DFT results

- a-In-Zn-O (cation ratio In:Zn = 1:1), O atom (bonded to 3 In and 1 Zn; 3.27 Å from the defect) at an O vacancy (charge 0; the missing O was bonded to 1 In and 3 Zn; nearest metals In at 1.5 Å, Zn at 1.7 Å, Zn at 2.4 Å, Zn at 2.4 Å and In at 3.4 Å): LAK on r2SCAN geometries (remark: such values missed their lab check; a learned potential made the glass) ¹⁷O C_Q 1.86 MHz
- gas-phase reaction Sc(OiPr)3 → ScH(OiPr)2 + Me2CO: PBE0-D3(BJ) magnitude of the imaginary frequency at the transition state 79 1/cm, dTS(C-H), breaking bond 2.584 Å, dTS(Sc-O), breaking bond 2.152 Å, forming Sc-H bond length in the transition state 1.891 Å
- methyl-functionalized amorphous SiO2 (model of SiOCH) with 2.8 Si-CH3/nm² and 1.4 OH/nm², reaction O-H* + MoO2Br2 → O-MoOBr2(OH)*, surface cell area 1.45 nm²: r2SCAN+rVV10 (remark: one patch of a glass that a learned potential made; the slab may have a lower form) length of the new H-O bond in the product 0.96 Å, length of the new Mo-O bond in the product 1.86 Å
- gas-phase dissociation Se(OEt)⁺ → Se + OEt⁺ (rearranged): ωB97M-V//ωB97X-D3(BJ) (remark: not checked against measurements) D(0 K) 0.06 eV
- gaseous Ti(NH2)(NMe2)⁻, doublet, anion of: amido(dimethylamido)titanium: ωB97M-V//ωB97X-D3(BJ) change in electronic energy from doublet to quartet 0.43 eV
- AlTi2N in P6_3/mmc, Si_i diffusion: DFT (r2SCAN) (remark: not checked against measurements) barrier to migration parallel to the (001) plane 0.42 eV, upper bound on the 3D migration barrier 7.26 eV, highest saddle-point energy along the Si diffusion path relative to bulk Si 1.81 eV
- substitutional nitrogen impurity (N_O) in low-density (4.75 g cm⁻³) amorphous InGaZnO4, threefold O site in the pristine host, with Ga at 1.82 Å and In at 2.15 and 2.16 Å: DFT (r2SCAN) (remark: a learned potential made the glass; not checked against measurements, and a related check on crystals missed; a single hole may be bound too weakly; one site in one model) (0/−) CTL below the CBM 0.53 eV, acceptor ionization energy (0/−) 1.07 eV
- reactant complex of the gas-phase insertion TiCpCl3 + SiH2 → Ti(SiH2Cl)CpCl2, singlet spin state: ωB97X-D3(BJ) ΔS(298 K, 1 bar) relative to separated reactants -180.0 J/(mol K), length of the additional Ti-H bond between the two reactants 1.88 Å, Mayer bond order of the additional Ti–H bond between the two reactants 0.38, sum of Hirshfeld charges on the atoms of the first reactant 0.09 e
- ion-pair production in the gas phase (e + CH2FCl → CH2F⁺ + Cl⁻ + e): ωB97M-V//ωB97X-D3(BJ) (remark: not checked against measurements) thermodynamic energy threshold E_thr at 0 K 8.99 eV
- gaseous GeH2F2, name: difluorogermane: ωB97X-D3(BJ) ZPVE 0.566 eV, lowest harmonic frequency 241 1/cm, harmonic wavenumber of the highest-frequency mode 2257 1/cm
- isolated neutral Mg–Sb atom pair, lowest-energy state found, classical scattering from the repulsive branch, as a function of c.m. collision energy: scalar-relativistic MP2 (remark: not checked against measurements; less sure, as one determinant describes the pair poorly; the basis may hold a barely bound electron too tightly) momentum-transport cross section for collisions at 3000 eV 0.538 Å²
- ZnCu in Pm-3m, APB on (110), displacement vector 1/2[1-11]: DFT (r2SCAN) (remark: rough) excess volume per unit fault area, ΔV/A 0.03 Å
- HF-adsorbed anatase TiO2(101) (5.2 HF/nm², initially bare), 1.16 nm² supercell: r2SCAN+rVV10 initial-state mean Bader charge of the surface titanium atoms that go on to bond 1 added F 2.30 e, mean net atomic charge (Bader) after modification, surface Ti with 1 added F neighbors 2.42 e, average initial length of the Ti–O back bonds left unbroken by the modification, for surface Ti atoms that bond to 1 added F 1.912 Å, mean interatomic distance along intact Ti–O back bonds in the modified surface, for surface Ti binding 1 added F 1.968 Å
- isolated neutral Ag–Bi atom pair, lowest potential curve found, separated-atom asymptote set to zero: scalar-relativistic r2SCAN (remark: not checked against measurements) interaction energy at a separation of 0.4 Å 8585.0 eV, interaction energy at a separation of 0.45 Å 6011.3 eV, interaction energy at a separation of 0.5 Å 4356.1 eV, interaction energy at a separation of 0.6 Å 2455.2 eV, interaction energy at a separation of 0.7 Å 1426.1 eV, interaction energy at a separation of 0.8 Å 849.3 eV
- a shorted capacitor of tetragonal (P4mm) PbZr0.5Ti0.5O3 (001) between Al(001) electrodes, 17 cation planes thick, ending in PbO, ordered alloy, fcc Al strained to fit the film, abrupt single-domain model, planes counted from the interface that the polarization points away from: r2SCAN+rVV10 (remark: not checked against measurements; an electrode reconstructed) layer-resolved out-of-plane cation–anion polar shift (cation layer 13) 0.45 Å, layer-resolved out-of-plane cation–anion polar shift (cation layer 14) 0.34 Å, layer-resolved out-of-plane cation–anion polar shift (cation layer 15) 0.43 Å, layer-resolved out-of-plane cation–anion polar shift (cation layer 16) 0.35 Å, layer-resolved out-of-plane cation–anion polar shift (cation layer 17) 0.33 Å
- reaction Ru(cyclo[CCHCHCHCHCH])(chd)* → Ru(chd)* + cyclo[CCHCHCHCHCH]* on Ru(0001) precovered with 7.5 CO per nm², 1.59 nm² cell, chd: 1,3-cyclohexadiene: rev-vdW-DF2 (remark: this method missed its lab check on clean surfaces' barriers) forward activation barrier from the adsorbed reactant 0.56 eV, reverse barrier referenced to the products adsorbed separately 0.32 eV